- C5H6Br2N2 in Cmce: r²SCAN+rVV10 valence-band separation E$_{v1}$ − E$_{v2}$ 0.00 eV
- Na$_5$TlS$_4$ in P2$_1$/m, #11: DFT-r2SCAN valence-band separation E$_{v1}$ − E$_{v2}$ 0.17 eV